Calculated properties

Q: What does r²SCAN give for Y solute at the bcc Mo Σ5 (001) twist grain boundary (solute at the Mo site with the most free volume, 1 atom per 0.99 nm²) (remark: this method missed its lab check)?
A: The solute binding energy relative to a substitutional site in bulk Mo, negative if bound is -1.25 eV.